DFT results

PBEsol+DMFT at 600 K with no U on the anions gives Mn2PtO6 (P-31m) (double counting: following, bands: pbesol, kelvin: 600, wavelength: 633) a calculated paramagnetic bandgap E_g in the dynamical mean-field theory optics calculation of 0.7 eV, a DMFT-calculated reflectivity R at λ = 633 nm of 32 %, a DMFT-calculated linear absorption coefficient for 633 nm light of 22.0 per μm, a photon energy at α = 5 × 10⁴ cm⁻¹ for an insulator in DMFT of 0.9 eV and an α_sol (200 nm insulator film, DMFT) of 88 %.
r²SCAN+DMFT at 600 K with no U on the anions gives double perovskite MnNiBi2O6 (P2_1/c) (double counting: following, bands: r2scan, kelvin: 600, wavelength: 633) a calculated paramagnetic bandgap E_g in the dynamical mean-field theory optics calculation of 1.8 eV, a DMFT-calculated reflectivity R at λ = 633 nm of 26 %, a DMFT-calculated linear absorption coefficient for 633 nm light of 1.0 per μm, a photon energy at α = 5 × 10⁴ cm⁻¹ for an insulator in DMFT of 2.3 eV and an α_sol (200 nm insulator film, DMFT) of 27 %.